Simulation summary

a-InGaZnO4, O atom (bonded to 1 In, 1 Ga and 1 Zn; 2.38 Å from the defect) at interstitial H (charge -1; as a hydroxyl; nearest metals Zn at 2.3 Å, Zn at 2.5 Å, Ga at 2.6 Å, Zn at 2.6 Å and Ga at 2.7 Å) by r2SCAN (remark: such values missed their lab check; a learned potential made the glass; metals trap two of the electrons, and in HSE06 such forms are almost never as stable as charge +1) → ¹⁷O quadrupolar coupling constant C_Q 4.14 MHz, ηQ 0.49